First-principles data

Crystal	Symmetry	System	Theory	Remark	Static dielectric constant	measured
cubic double perovskite Sr2AlTaO6	-	-	r²SCAN+D3(BJ)-ATM	-	22.6	static permittivity = 12
ordered Sc0.5Ga0.5N	No. 160	constrained to the ScAlN2 lattice	r²SCAN	-	11.1	-
Cs3RbLi2P2	No. 6	-	GGA-PBEsol	doubtful	15.1	-
FrK2H3	P-3m1	-	GGA-PBEsol	-	9.8	-